First-principles data

P6422 TaSi2(10-10) on Pnma YF3(111) was studied in r2SCAN+rVV10, where its shortest distance across equals 2.10 Å and its interface dipole equals 0.227 eV.

PdCu3(100) grown on NaYS2(10-14) was studied in r2SCAN+rVV10, where its shortest distance across equals 2.45 Å and its interface dipole equals 1.56 eV.